Computed values

Within PBEsol, monoclinic WAsS5 (C2/c) is found to have an energy of formation of -0.14 eV per atom.

α-In2Te3 was studied in r2SCAN+D3(BJ), where its energy of formation equals -0.37 eV per atom. Measurements on In2Te3 (ZnS type, F-43m) find a formation enthalpy of -199 kJ/mol (298 K).

Within PBEsol, tetragonal SrEuPd4Sn4 (P4mm) is found to have an energy of formation of -0.76 eV per atom.

hexagonal Sc2PtPdGa2 (P-6m2) was studied in HSE06 (remark: doubtful: it includes the strain energy of another functional's geometry), where its energy of formation equals -1.11 eV per atom.

Within HSE06, tetragonal In2Al3As4Sb (I-4m2) is found to have an energy of formation of -0.44 eV per atom.

Within SCAN, BaLaTi2O6 (P4/mmm) (remark: doubtful: it includes the strain energy of another functional's geometry) is found to have an energy of formation of -3.58 eV per atom.

Within r²SCAN, Pb6CdSTe6 (R3m) is found to have an energy of formation of -0.51 eV per atom.

Within PET-OMat-S (machine-learned potential), tetragonal Nb4Co3PtSi8 (I-42m) is found to have an energy of formation of -0.53 eV per atom.

Within r²SCAN, LuRu2GeC (Cmcm) (remark: doubtful: it includes the strain energy of another functional's geometry) is found to have an energy of formation of -0.52 eV per atom.

Within WC, tetragonal SrRh2SiGe (I4mm) (remark: doubtful: it includes the strain energy of another functional's geometry) is found to have an energy of formation of -0.89 eV per atom.

rhombohedral RaSnH6 (R-3) was studied in PBEsol, where its energy of formation equals -0.05 eV per atom.

Within rev-vdW-DF2, monoclinic Nb3VO10 (Pm) is found to have an energy of formation of -2.69 eV per atom.

tetragonal TiTa4Re5 (P4/mmm) was studied in r2SCAN-L, where its energy of formation equals -0.48 eV per atom.

Within optB86b-vdW, YCuS2 (C2/m) (remark: doubtful: it includes the strain energy of another functional's geometry) is found to have an energy of formation of -1.54 eV per atom.

Within PBEsol, rhombohedral Hf2Ni3Cu3 (R32) is found to have an energy of formation of -0.35 eV per atom.

monoclinic HfZr2NiSi4 (Pm) was studied in r²SCAN, where its energy of formation equals -0.62 eV per atom.